Compound & Case & Theory & Remark & Result \\
\hline
PtSSe (S-Pt-Se from the bottom) on PtS$_{2}$ bilayer with the PtS$_{2}$ layer on AbC and the PtSSe layer on CbA sites & registry given bottom first, anions in caps, strained to a shared lattice constant a & HSE06-D3(BJ) on r2SCAN+rVV10 geometries & not checked against measurements & potential step (top vacuum minus bottom vacuum) 763.4 mV \\
van der Waals bilayer of MoSSe in AbA BcB registry with the S sides of its two S-Mo-Se layers facing each other & P$_{⊥}$ = 1 GPa, sites bottom → top, anions uppercase & HSE06-D3(BJ) on r2SCAN+rVV10 geometries & not checked against measurements & potential step (top vacuum minus bottom vacuum) -76.3 mV \\
bilayer of MoSiGeN4 (N-Si-N-Mo-N-Ge-N from the bottom) on WSi2N4 in AbBcBbA BaAcAaB stacking & registry given bottom first, anions in caps, strained to a shared lattice constant a & rev-vdW-DF2 in Quantum ESPRESSO on VASP's geometries & not checked against measurements; a Janus layer's step is sensitive to this code's pseudopotentials & potential step (top vacuum minus bottom vacuum) -586.0 mV \\
bilayer of GaSe-type Ga2SeTe (Se-Ga-Ga-Te from the bottom) in AbbA BaaB stacking & sites labeled bottom to top, uppercase for anions and lowercase for cations & HSE06-D3(BJ) on r2SCAN+rVV10 geometries & not checked against measurements & potential step (top vacuum minus bottom vacuum) 660.4 mV \\
bilayer of α-In2Se3-type Al2Se3 (fourfold side down) in AbBcA CaAbC stacking & sites labeled bottom to top, uppercase for anions and lowercase for cations & optB86b-vdW & not checked against measurements; rough, as the gap is nearly or fully closed & potential step (top vacuum minus bottom vacuum) -3320.8 mV; rigid-layer shear mode frequency 12.6 cm⁻¹; interlayer breathing mode of rigid layers 26.4 cm⁻¹ \\
a bilayer of ZrSSe (Se-Zr-S from the bottom) on GaSe in AbbA AbC stacking & sites lettered from the bottom, anions in capitals, strained to a common lattice & optB86b-vdW & not checked against measurements & potential step (top vacuum minus bottom vacuum) -116.6 mV \\
SnSSe/HfSe$_{2}$ heterobilayer (SnSSe on top, ordered Se-Sn-S from the bottom) at the midpoint between the AbC AbC and AbC BcA stackings & registry given bottom first, anions in caps, strained to a shared lattice constant a & optB86b-vdW & not checked against measurements & potential step (top vacuum minus bottom vacuum) -360.0 mV \\
a bilayer of GaSe-type GaInS2 (S-In-Ga-S from the bottom) on PtSe2 in AbC AbbA stacking & sites lettered from the bottom, anions in capitals, strained to a common lattice & optB86b-vdW & not checked against measurements & potential step (top vacuum minus bottom vacuum) 421.2 mV; rigid-layer shear mode frequency 16.5 cm⁻¹; interlayer breathing mode of rigid layers 24.2 cm⁻¹ \\
bilayer of GaSe-type GaInTe2 (Te-Ga-In-Te from the bottom) midway between AbbA BaaB and AbbA CbbC stacking & sites labeled bottom to top, uppercase for anions and lowercase for cations & optB86b-vdW & not checked against measurements & potential step (top vacuum minus bottom vacuum) -184.6 mV \\
4-layer GaSe with AbbA CaaC AccA CaaC stacking & sites labeled bottom to top, uppercase for anions and lowercase for cations & HSE06-D3(BJ) on r2SCAN+rVV10 geometries & not checked against measurements & potential step (top vacuum minus bottom vacuum) 14.3 mV; vertical electric polarisation P_2D (upwards taken as positive) 0.127 pC/m \\
a bilayer of WSiGeN4 (N-Si-N-W-N-Ge-N from the bottom) in AbBcBbA CaAbAaC stacking & sites lettered from the bottom, anions in capitals & HSE06-D3(BJ) on r2SCAN+rVV10 geometries & not checked against measurements & potential step (top vacuum minus bottom vacuum) -1155.3 mV \\
HfSSe (Se-Hf-S from the bottom) on SnS$_{2}$ bilayer with the SnS$_{2}$ layer on AbC and the HfSSe layer on CbA sites & registry given bottom first, anions in caps, strained to a shared lattice constant a & HSE06-D3(BJ) on r2SCAN+rVV10 geometries & not checked against measurements & potential step (top vacuum minus bottom vacuum) -18.9 mV \\
ZrSSe (Se-Zr-S from the bottom) on PtSe$_{2}$ bilayer with the top layer displaced halfway from the AbC AcB toward the AbC BaC stacking & registry given bottom first, anions in caps, strained to a shared lattice constant a & rev-vdW-DF2 & not checked against measurements & potential step (top vacuum minus bottom vacuum) 25.8 mV \\
antiparallel bilayer of H-WTe2 on SnS2 in AbC CbC stacking & registry given bottom first, anions in caps, strained to a shared lattice constant a & HSE06-D3(BJ) on r2SCAN+rVV10 geometries & not checked against measurements; rough, as the gap is nearly or fully closed & potential step (top vacuum minus bottom vacuum) 0.3 mV \\
a bilayer of GaSe-type In2SeTe (Se-In-In-Te from the bottom) in AbbA BccB stacking & sites lettered from the bottom, anions in capitals & rev-vdW-DF2 & not checked against measurements & potential step (top vacuum minus bottom vacuum) 485.1 mV; rigid-layer shear mode frequency 13.2 cm⁻¹; interlayer breathing mode of rigid layers 21.9 cm⁻¹ \\
4-layer GaS slab stacked AbbA BaaB AbbA BaaB from bottom to top & sites labeled bottom to top, uppercase for anions and lowercase for cations & HSE06-D3(BJ) on r2SCAN+rVV10 geometries & not checked against measurements & potential step (top vacuum minus bottom vacuum) 0.0 mV; vertical electric polarisation P_2D (upwards taken as positive) 0.000 pC/m \\
AbC–AccA-stacked antiparallel van der Waals heterobilayer of GaSe-type AlSe on PtSe$_{2}$ & registry given bottom first, anions in caps, strained to a shared lattice constant a & rev-vdW-DF2 & not checked against measurements & potential step (top vacuum minus bottom vacuum) 271.0 mV; rigid-layer shear mode frequency 16.1 cm⁻¹; interlayer breathing mode of rigid layers 26.9 cm⁻¹ \\
bilayer of BiTeBr (Te-Bi-Br from the bottom) in AbC CaB stacking & sites labeled bottom to top, uppercase for anions and lowercase for cations & rev-vdW-DF2 & not checked against measurements & potential step (top vacuum minus bottom vacuum) -1540.0 mV \\
van der Waals bilayer of WSSe in AbA BcB registry with the Se sides of its two Se-W-S layers facing each other & P$_{⊥}$ = 4 GPa, sites bottom → top, anions uppercase & rev-vdW-DF2 & not checked against measurements & potential step (top vacuum minus bottom vacuum) -80.1 mV; rigid-layer shear mode frequency 24.4 cm⁻¹; interlayer breathing mode of rigid layers 43.1 cm⁻¹; energy splitting of the two highest occupied bands at K 108 meV; site-averaged interlayer electrostatic potential difference φ$_{upper}$ − φ$_{lower}$ -76.1 mV \\
bilayer of WSiGeN4 (N-Si-N-W-N-Ge-N from the bottom) on WSi2N4 in AbBcBbA CbBaBbC stacking & registry given bottom first, anions in caps, strained to a shared lattice constant a & HSE06-D3(BJ) on r2SCAN+rVV10 geometries & not checked against measurements & potential step (top vacuum minus bottom vacuum) -557.6 mV \\
bilayer of SnSSe (S-Sn-Se from the bottom) in AbC AbC stacking & sites labeled bottom to top, uppercase for anions and lowercase for cations & r2SCAN+rVV10 & not checked against measurements & potential step (top vacuum minus bottom vacuum) 525.7 mV; electron transfer from the bottom layer to the top layer 2.64 ×10¹² cm⁻² \\
a 3-layer stack of α-In2Se3-type Ga2Se3 (fourfold side down) in AbBcA BaAcB AbBcA stacking & sites lettered from the bottom, anions in capitals & rev-vdW-DF2 & not checked against measurements; rough, as the gap is nearly or fully closed & potential step (top vacuum minus bottom vacuum) -2106.6 mV; vertical electric polarisation P_2D (upwards taken as positive) -18.652 pC/m \\
AbC AbC-stacked parallel bilayer of CdI$_{2}$-structured ZnBr$_{2}$ on HfSe$_{2}$ & registry given bottom first, anions in caps, strained to a shared lattice constant a & HSE06-D3(BJ) on r2SCAN+rVV10 geometries & not checked against measurements & potential step (top vacuum minus bottom vacuum) 72.3 mV \\
HfSe$_{2}$ under ZrSSe (Se-Zr-S from the bottom), AbC AcB-stacked bilayer & registry given bottom first, anions in caps, strained to a shared lattice constant a & rev-vdW-DF2 & not checked against measurements & potential step (top vacuum minus bottom vacuum) 93.8 mV; rigid-layer shear mode frequency 13.8 cm⁻¹; interlayer breathing mode of rigid layers 31.6 cm⁻¹ \\
bilayer of BiTeI (Te-Bi-I from the bottom) in AbC AbC stacking & sites labeled bottom to top, uppercase for anions and lowercase for cations & optB86b-vdW & not checked against measurements & potential step (top vacuum minus bottom vacuum) -798.8 mV; rigid-layer shear mode frequency 12.6 cm⁻¹; interlayer breathing mode of rigid layers 21.0 cm⁻¹ \\
PtSSe/ZrS$_{2}$ heterobilayer (PtSSe on top, ordered S-Pt-Se from the bottom) at the midpoint between the AbC AbC and AbC BcA stackings & registry given bottom first, anions in caps, strained to a shared lattice constant a & rev-vdW-DF2 & not checked against measurements & potential step (top vacuum minus bottom vacuum) 692.4 mV \\
a bilayer of HfSSe (Se-Hf-S from the bottom) on HfS2 in AbC CbA stacking & sites lettered from the bottom, anions in capitals, strained to a common lattice & rev-vdW-DF2 & not checked against measurements & potential step (top vacuum minus bottom vacuum) 45.9 mV \\
bilayer of H-WSeTe (Te-W-Se from the bottom) on H-WSeTe (Se-W-Te from the bottom) in AbA BcB stacking & sites labeled bottom to top, uppercase for anions and lowercase for cations & rev-vdW-DF2 & not checked against measurements & potential step (top vacuum minus bottom vacuum) -31.7 mV; rigid-layer shear mode frequency 13.6 cm⁻¹; interlayer breathing mode of rigid layers 22.7 cm⁻¹; energy splitting of the two highest occupied bands at K 51 meV; site-averaged interlayer electrostatic potential difference φ$_{upper}$ − φ$_{lower}$ -28.2 mV \\